Simulation summary

compound & symmetry & functional & theoretical minimum direct band gap [eV] \\
\hline
Be$_{4}$Zn$_{2}$SeS$_{5}$ & Cm & HSE06 & 4.05 \\